Within PBEsol + Boltzmann transport, CrB-type ZrAl(010), Zr termination, smooth bare surface (termination with the outermost layer 0.96 Å above the (Al) layer beneath it, primitive surface unit cell) (remark: the same calculation in r2SCAN missed its lab check on pure metals) is found to have a diffuseness 1 - p of electron scattering (share of drift momentum lost, 0 if specular) of 0.090, an added resistivity times thickness per surface of a thick film (averaged over current directions) of 1.81 μΩ cm nm, an added resistivity times thickness per surface of a thick film (current along [100]) of 0.35 μΩ cm nm, an added resistivity times thickness per surface of a thick film (current along [001]) of 3.28 μΩ cm nm, a diffuseness 1 - p of electron scattering (share of drift momentum lost, 0 if specular) (before relaxation) of 0.081 and an added resistivity times thickness per surface of a thick film (if it were fully diffuse) of 20.09 μΩ cm nm.
Within r2SCAN+rVV10, the etch step (*N)2(*NH)Sn(NH2) + HCl(g) → (*N)2(*NH)SnCl + NH3(g) (HCl replacing NH2; Sn in place of the reacting Si atom) on (0001)-oriented β-Si3N4 covered by NH2 and NH species at respective areal densities of 6.0 and 6.0 per nm² (1.50 nm² surface cell) is found to have a highest occupied level of the slab (before the step, relative to vacuum) of -4.24 eV, a lowest unoccupied level of the slab (before the step, relative to vacuum) of -0.70 eV, a highest occupied level of the slab (after the step, with any gaseous product gone, relative to vacuum) of -4.58 eV and a lowest unoccupied level of the slab (after the step, with any gaseous product gone, relative to vacuum) of -1.33 eV.
Within RPBE on rescaled rev-vdW-DF2 geometries, Zn substituting for one Si atom at a depth of 4.5 Å in Mo/Si-terminated tetragonal MoSi2(110) (remark: the same calculation in rev-vdW-DF2 missed its lab check on pure metals) is found to have a substitution energy (Zn taken from solid Zn, Si returned to solid Si) of 1.22 eV.
Within rev-vdW-DF2, the reaction NiI* → Ni* + I* on Ni-terminated δ-Ni2Si(100) (axes b < a < c) (remark: this method puts whole depositions too far uphill) is found to have a reaction energy (each species adsorbed separately) of 0.21 eV.
AlCl3 on AlN(10-10) with NH2 on all top Al sites and H on all top N sites, one per site (molecular adsorbate, areal density 1.08 nm⁻²) was studied in ωB97M-V//r2SCAN+rVV10 (remark: not checked against measurements), where its adsorption energy (against half a free Al2Cl6 molecule) equals -1.81 eV.
Within r2SCAN, Co at the Cu/β-Si3N4 coincidence phase boundary, (111) plane of Cu against (0001) plane of β-Si3N4 (0.50 nm² of interface per solute atom, surface cell ratio 9:1, relative rotation 0°, residual Si3N4 strain -0.3% / -0.3%) (remark: not checked against measurements; an idealized interface, with no sites tried inside the Si3N4; the conductor would break within itself first; the fracture surfaces are metastable; includes a transfer of charge that parted faces wouldn't have) is found to have a free-surface segregation energy from a substitutional site in bulk Cu (negative if bound) (solute on the Si3N4 fracture surface) of -0.26 eV.
Ir_Ga in CuAu-type InGaAs2 (total spin moment of 1 μB in the +1 charge state and 2 μB in the 0 charge state) was studied in r2SCAN (remark: the spin is unsure; one charge would lose its carrier to a band; such barriers missed their lab check, and real ones can be far lower), where its classical capture barrier from the configuration-coordinate curves (electron capture at charge +1) equals 0.04 eV, its Marcus capture barrier (electron capture at charge +1) equals 0.04 eV and its Marcus capture barrier (hole capture at charge 0) equals 0.08 eV.
an isolated pair of neutral Sc and W atoms (lowest electronic state found, relative to the separate atoms) was studied in scalar-relativistic MP2 (remark: not checked against measurements; lacks spin-orbit coupling, which matters here), where its interaction energy (1 Å apart) equals 129.9 eV, its interaction energy (1.1 Å apart) equals 79.28 eV, its interaction energy (1.2 Å apart) equals 48.01 eV and its interaction energy (1.3 Å apart) equals 27.86 eV.